Simulation summary

We ran DFT (PBEsol) on FrScS<sub>2</sub> (P6<sub>3</sub>/mmc) and found that its lowest ω<sub>opt</sub>(Γ) (< 0 if imaginary) is 37.81 cm^-1, its ⟨ε<sub>∞</sub>⟩ is 6.400, its static refractive index n(0) averaged over directions is 2.530 and its birefringence n<sub>∥</sub> − n<sub>⊥</sub> relative to the optic axis is -0.157.